DFT results

Q: What does DD-r2SCAN give for Cr on the Hf site in m-hafnium oxide (total magnetic moment 1 μB for q = +1 and 2 μB for q = 0) (remark: the host also self-traps holes; from an extrapolated curve; such barriers missed their lab check, and real ones can be far lower)?
A: The classical capture barrier from the configuration-coordinate curves (hole capture at charge 0) is 0.01 eV and the Marcus capture barrier (hole capture at charge 0) is 0.02 eV.